DFT results

compound; method; remark; Q = E_f + E_m along [1-10] (E_f = 0 if no defect must form) [eV]; Q = E_f + E_m along [11-2] (E_f = 0 if no defect must form) [eV]; change in diffusion activation energy from bulk to boundary (direction of lowest activation energy) [eV]; Q_gb,min − Q_bulk + E_seg [eV]
diffusion of titanium along the Σ3 (111)[1-10] symmetrical tilt grain boundary in face-centered cubic iridium; DFT-PBEsol; the same calculation in r2SCAN missed its lab check; 4.09; 4.09; -0.71; -0.84